formula & space group & theory & result \\
\hline
gold gallium tin antimonide (Au7GaSn2Sb2) & I4/mmm & r2SCAN meta-GGA & electronic density of states N(E_F) with SO coupling 0.39 per eV per atom \\
indium aluminum chloride (InAl2Cl8) & C2/m & r²SCAN+rVV10 & magnitude of e²qQ/h at the Al site 6.11 MHz; Al NQR frequency ν_NQR (highest line) 1.82 MHz \\
Ca-Pd-Ga compound CaPd4Ga2 & P4_2/mnm & r2SCAN meta-GGA & D(E_F) 0.37 per eV per atom \\
strontium copper fluoride (SrCu2F8) & C2/m & r²SCAN+rVV10 & elastic stiffness C11 34.7 GPa; elastic stiffness C12 37.0 GPa; elastic stiffness C13 17.3 GPa; elastic stiffness C22 126 GPa; elastic stiffness C23 38.5 GPa; elastic stiffness C33 44.8 GPa \\
potassium manganese fluoride (K4Mn3F10) & I4/mmm & HSE06 hybrid DFT & calculated minimum vertical gap between the valence and conduction bands 5.07 eV \\
LaYPd4Sn2 & P-6m2 & r2SCAN meta-GGA & electronic density of states N(E_F) with SO coupling 0.52 per eV per atom \\
huntite-type gadolinium chromium borate & - & r²SCAN+U & conduction-band effective mass parallel to the ab plane 3.7 m₀; electron effective mass along [001] 4.7 m₀ \\
potassium ruthenium indium hydride (KRuInH6) & P312 & r²SCAN shifted to the HSE06 gap & E_onset (direct absorption, α = 1/μm) 3.34 eV; calculated optical absorption onset relative to E_g 0.02 eV; E_onset (direct absorption, α = 10/μm) 4.13 eV; linear absorption coefficient (direct transitions, 589 nm) 0.00 per μm; ideal solar cell efficiency for a 0.5 μm thick absorber with direct absorption only 2.0 % \\
Ag-Zn-Al compound AgZn6Al & P4/mmm & r2SCAN meta-GGA & lightness (L*) 95; CIE a* -1; CIE b* 9; chroma C* 9 \\
Pd3Zn5 & Cmmm & r2SCAN meta-GGA & formation enthalpy -0.47 eV per atom \\
C13H17N7O & P-1 & HSE06 hybrid DFT & calculated energy band gap 4.08 eV \\
Ta2NbRh & Ama2 & r2SCAN meta-GGA & reflectance (λ = 450 nm) 68 %; reflectance (λ = 550 nm) 65 %; reflectance (λ = 633 nm) 65 %; reflectance (λ = 650 nm) 66 % \\
EuIBr & Pnma & r²SCAN+U & mean local plus induced spin moment per Eu atom 6.97 μ_B \\
NaGeTaO5 & C2/c & r2SCAN meta-GGA & ⟨V_Bader⟩(Na) 8.8 Å3; ⟨V_Bader⟩(Ge) 7.8 Å3; ⟨V_Bader⟩(Ta) 8.9 Å3; ⟨V_Bader⟩(O) 15.5 Å3 \\
Hf-Zr-Ni compound HfZrNi & Ima2 & r2SCAN meta-GGA & lightness (L*) 82; CIE a* -2; CIE b* 7; chroma C* 7 \\
Ra2ZnBi2 & Ibam & r²SCAN+rVV10 & energy separation ΔE to the next valence band 0.00 eV \\
Ta-Nb compound Ta5Nb & Cmmm & r2SCAN meta-GGA & electronic density of states N(E_F) with SO coupling 1.30 per eV per atom; E_coh with spin-orbit coupling 7.32 eV per atom \\
AgZnCr4Se8 & F-43m & HSE06 hybrid DFT & calculated energy band gap 0.00 eV \\
Ba2Sr4As3F2 & I4/mmm & r²SCAN+rVV10 & real permittivity ε′ at 633 nm 8.2; imaginary part of the dielectric function at 633 nm 2.0 \\
C10H10Cl2CuN2 & P2_1/c & r²SCAN+rVV10 & net magnetization 0.00 μB per atom \\
nickel rhodium oxide (Ni2Rh3O8) & C2/m & r²SCAN+U & formation enthalpy -0.98 eV per atom \\
sodium mercury gallium fluoride (Na2HgGaF8) & Cmmm & r2SCAN meta-GGA & fluorine 2p occupation number per atom 5.6; occupied F 2p band center relative to the valence band maximum -1.73 eV \\
Mg-Cu-Au compound Mg2Cu2Au3 & Cmmm & r2SCAN meta-GGA & volume-normalised absorption cross-section of a small spherical particle in water over 400–700 nm 20 μm²/μm³; volume-normalised absorption cross-section of a small spherical particle in water over 700–1350 nm 2.5 μm²/μm³ \\
Sc8CO4N3 & R-3m & r2SCAN meta-GGA & volume-normalised absorption cross-section of a small spherical particle in water over 400–700 nm 22 μm²/μm³; volume-normalised absorption cross-section of a small spherical particle in water over 700–1350 nm 27 μm²/μm³ \\
Ca2Sb2O2Se3 & C2/m & r²SCAN shifted to the HSE06 gap & calculated optical absorption onset relative to E_g 0.46 eV; E_onset (direct absorption, α = 10/μm) 1.83 eV; ideal solar cell efficiency for a 0.5 μm thick absorber with direct absorption only 13.7 % \\
AgCo(SeO3)2 & Pna2_1 & r²SCAN+U & energy separation ΔE to the next valence band 0.00 eV \\
La2Ir4GaSn3 & P-4m2 & r2SCAN meta-GGA & lanthanum 5d occupation number per atom 2.0; barycentre of the filled part of the La 5d band referenced to the Fermi energy -2.60 eV; lanthanum 4f occupation number per atom 0.2; barycentre of the filled part of the La 4f band referenced to the Fermi energy -1.74 eV; iridium 5d occupation number per atom 8.2; barycentre of the filled part of the Ir 5d band referenced to the Fermi energy -2.57 eV \\
ordered ZrI2.5Cl0.5 & Amm2 & HSE06 hybrid DFT & calculated energy band gap 0.72 eV \\
K2Mn(PO4)2 & P-3 & r²SCAN+U shifted to the HSE06 gap & refractive index in the long-wavelength limit 1.79; electronic contribution to the dielectric constant 3.19; refractive index at a wavelength of 589 nm 1.85; optical birefringence (λ → ∞) 0.006; double refraction for 589 nm light 0.007; Abbe number V_d 14 \\
Ca4RuZn & C2/c & r2SCAN meta-GGA & average Ca Bader charge 1.14 e; average Ru Bader charge -2.52 e; average Zn Bader charge -2.05 e \\
barium gold gallium germanide (Ba2Au4Ga3Ge) & P-4m2 & r2SCAN meta-GGA & lightness (L*) 85; CIE a* -1; CIE b* 3; chroma C* 3 \\
HfOS & P213 & r2SCAN meta-GGA & hafnium 5d occupation number per atom 2.0; occupied Hf 5d band center relative to the valence band maximum -3.72 eV; oxygen 2p occupation number per atom 4.9; occupied O 2p band center relative to the valence band maximum -3.92 eV; sulfur 3p occupation number per atom 4.7; occupied S 3p band center relative to the valence band maximum -1.79 eV \\